ReFeGe in P6<sub>3</sub>/mmc, No. 194 was studied in DFT-LDA, where its electronic DOS in a window of about ±0.2 eV centered on the Fermi energy equals 1.345 states/eV per atom, its spin polarization near the Fermi level equals -7.90 % and its largest on-site spin moment equals 1.432 μ_B.

AgCu in P4/mmm, No. 123 (under uniaxial strain of +2% in the [100] direction) was studied in DFT (PBEsol), where its electronic DOS in a window of about ±0.2 eV centered on the Fermi energy equals 0.285 states/eV per atom, its average Fermi velocity equals 11.77 10⁵ m/s and its energy relative to the unstrained structure equals 1.312 meV per atom.

Nb<sub>2</sub>MoS<sub>2</sub>Se<sub>4</sub> in P3m1, No. 156 was studied in r²SCAN+D3(BJ), where its electronic DOS in a window of about ±0.2 eV centered on the Fermi energy equals 0.574 states/eV per atom.

Within r2SCAN meta-GGA, Ir<sub>2</sub>NbGe<sub>2</sub> in I4/mmm, No. 139 is found to have an electronic DOS in a window of about ±0.2 eV centered on the Fermi energy of 0.423 states/eV per atom.

MgPtGa in P6<sub>3</sub>/mmc, No. 194 was studied in r2SCAN meta-GGA, where its electronic DOS in a window of about ±0.2 eV centered on the Fermi energy equals 0.292 states/eV per atom and its energy per atom referenced to the I4mm structure equals -78.80 meV per atom.

Within DFT (PBEsol), WAg<sub>2</sub>Ni<sub>2</sub> in C2/m, No. 12 (biaxially strained by -1% in the (001) plane) is found to have an electronic DOS in a window of about ±0.2 eV centered on the Fermi energy of 0.362 states/eV per atom, an energy relative to the unstrained structure of 1.861 meV per atom and a ⟨σ<sub>∥</sub>⟩ (tension positive) of -2.001 GPa.

Within DFT (PBEsol), TiMo in Fd-3m, No. 227 is found to have an electronic DOS in a window of about ±0.2 eV centered on the Fermi energy of 1.557 states/eV per atom, a shear modulus (VRH average) of 49.53 GPa, an isotropic Young's modulus in the Voigt–Reuss–Hill (VRH) scheme of 136.6 GPa, a C<sub>11</sub> of 272.1 GPa, a C<sub>12</sub> of 146.8 GPa and a C<sub>44</sub> of 42.30 GPa.

Within DFT (PBEsol), BeSn<sub>2</sub>ZnTe<sub>4</sub> in C2/m, No. 12 is found to have an electronic DOS in a window of about ±0.2 eV centered on the Fermi energy of 0.287 states/eV per atom.

Within DFT-LDA, NiS<sub>2</sub> in P-3m1, No. 164 is found to have an electronic DOS in a window of about ±0.2 eV centered on the Fermi energy of 0.442 states/eV per atom and an average Fermi velocity of 4.171 10⁵ m/s.

Sr<sub>2</sub>IrPt<sub>3</sub>In<sub>4</sub> in P-4m2, No. 115 (external pressure of 6 GPa) was studied in HSE06 hybrid DFT (remark: doubtful), where its electronic DOS in a window of about ±0.2 eV centered on the Fermi energy equals 0.403 states/eV per atom.

AgCo4 in I4/m (-1.5% biaxial strain in the (001) plane) was studied in DFT-LDA, where its electronic DOS in a window of about ±0.2 eV centered on the Fermi energy equals 0.975 states/eV per atom, its spin polarization near the Fermi level equals -66.40 % and its largest on-site spin moment equals 1.616 μ_B.

When FePd3 (AuCu3 type, Pm-3m) at ambient pressure is measured, the ordered moment is 2.73 μB (for Fe, literature value, atomic order possibly incomplete). Within r²SCAN-L, L12 FePd<sub>3</sub> (external pressure of 5 GPa) is found to have an electronic DOS in a window of about ±0.2 eV centered on the Fermi energy of 0.776 states/eV per atom, a spin polarization near the Fermi level of -54.89 % and a largest on-site spin moment of 3.303 μ_B.

Within DFT (PBEsol), Pd<sub>2</sub>CuIn in P4/mmm, No. 123 is found to have an electronic DOS in a window of about ±0.2 eV centered on the Fermi energy of 0.208 states/eV per atom and an average Fermi velocity of 6.255 10⁵ m/s.

HfZrIr<sub>6</sub>B in F-43m, No. 216 ((001) in-plane biaxial strain of +3%, no out-of-plane cell relaxation) was studied in DFT (PBEsol), where its electronic DOS in a window of about ±0.2 eV centered on the Fermi energy equals 0.421 states/eV per atom, its energy relative to the unstrained structure equals 49.88 meV per atom and its ⟨σ<sub>∥</sub>⟩ (tension positive) equals 17.67 GPa.

SnTe in Pm-3m was studied in optPBE-vdW, where its electronic DOS in a window of about ±0.2 eV centered on the Fermi energy equals 0.703 states/eV per atom and its average Fermi velocity equals 6.668 10⁵ m/s.

Within DFT (PBEsol), WMn<sub>2</sub>Ge in P4/mmm, No. 123 (biaxially strained by +2.25% in the (001) plane) is found to have an electronic DOS in a window of about ±0.2 eV centered on the Fermi energy of 0.506 states/eV per atom, an average Fermi velocity of 3.123 10⁵ m/s, an energy relative to the unstrained structure of 17.29 meV per atom and a ⟨σ<sub>∥</sub>⟩ (tension positive) of 9.559 GPa.